* Li2PdP2O7 (Imma), +2.25% uniaxial strain along [100]: HSE06@PBE calculated band gap 2.82 eV
* Ga₂PSb (#160), (0001) plane strained biaxially by -2%: DFT (r2SCAN) calculated band gap 0.00 eV
* Mg₄SeTe₃ (#156): WC calculated band gap 2.01 eV
* Pt₂Ru₂GeSi₃ (#6), (001) plane strained biaxially by -1.5%: DFT (r2SCAN) calculated band gap 0.00 eV